Calculated properties

Within DFT-r2SCAN, the bcc Mo Σ3 (112)[11̄0] coherent twin boundary with Cu at the boundary (occupying Mo lattice sites, 8.22 solutes per nm²) is found to have a shortest Cu-Mo distance of 2.58 Å, a shortest Cu-Cu distance of 2.73 Å, a Bader charge of the Cu solute of -0.30 e and an expansion normal to the boundary, relative to the clean one of -0.21 Å.